crystal; space group; system; method; remark; E_rel (reference: R3 ordering, 100% unlike pairs) [meV atom⁻¹]
CdCr2VO6; R3; R3 order with 75% unlike pairs; PET-OMat-S (machine-learned potential); -; 9.013
Ga1 Ni1 O6 Si2; R3, No. 146; R3 chemical order, 23% hetero-pairs; MACE-MPA-0 (machine-learned potential); doubtful: a label or description may not fit the structure that was computed; -60.85
Al2 O6 Sn1 Zn1; R3, No. 146; R3 chemical order, 77% hetero-pairs; revTPSS; doubtful: it includes the strain energy of another functional's geometry; 9.296